DFT results

At the r²SCAN level, Li$_3$AgIn$_2$Cl$_6$ (C2, #5) shows an orientationally averaged effective hole mass (harmonic average) of 1.027 m_0 and a max. Γ phonon freq. (computed cell) of 359.8 cm^-1.

At the r²SCAN+rVV10 level, Pb$_2$Fe$_2$OS$_2$F$_2$ (I4/mmm, #139) shows a net magnetic moment μ of 0.89 μB/atom.

At the LAK level, YV$_2$Ga$_2$ (I4/mmm, #139) shows a theoretical VBM–CBM gap of 0.00 eV.

At the PET-OMat-S (machine-learned potential) level, CsGaBr$_3$ (C2/m, #12) shows a lowest ω$_{opt}$(Γ) (< 0 if imaginary) of 24.16 cm^-1.

At the BLYP level, NbSe$_2$ (niobium diselenide) (P4$_2$/mnm, #136) (P = 2.5 GPa) shows a density of states N(E) averaged over approximately E$_F$ ± 0.2 eV of 0.684 states/eV per atom.

According to PET-OMAD-S (machine-learned potential), LiBaAs (P-6m2, #187) has a C44 of 15.98 GPa, a ν$_{VRH}$ of 0.255, a longitudinal wave velocity of the polycrystalline aggregate of 3.677 km s⁻¹, a transverse elastic wave velocity in the polycrystal of 2.108 km s⁻¹ and an elastic Debye temperature θ$_D$ of 234.4 K.

According to PBEsol, YAl$_2$Ge$_2$ (P-3m1, #164) has a density of states N(E) averaged over approximately E$_F$ ± 0.2 eV of 0.310 states/eV per atom.

At the HSE06 level, MgYNi$_2$P$_2$ (P-3m1, #164) shows a theoretical VBM–CBM gap of 0.00 eV.

According to HSE06, Ba$_2$SrPbS$_4$ (P2/m, #10) has a theoretical VBM–CBM gap of 3.02 eV.

At the r²SCAN level, AgAu$_5$TaNbS$_8$ (P-4m2, #115) shows a theoretical VBM–CBM gap of 0.81 eV.

According to r²SCAN, La$_2$AlSi$_2$ (Immm, #71) (using the Y$_2$AlSi$_2$ cell parameters) has an average nearest-neighbour interatomic distance of 2.702 angstrom and an average distance from the La site to its 15 nearest neighbors of 3.289 angstrom.

At the r²SCAN level, InAl3P3Sb (P3m1) shows a volume per atom of 23.9 Å³/atom.